{"compound": "Cu3La2AlO6", "space_group": "C2/m", "method": "SevenNet-l3i5 (machine-learned potential)", "remark": "doubtful: the cell and its end members may not have kept one structure", "CuAlO₂–CuLaO₂ mixing energy (R3̄m endmembers as reference) [meV atom⁻¹]": 114.4}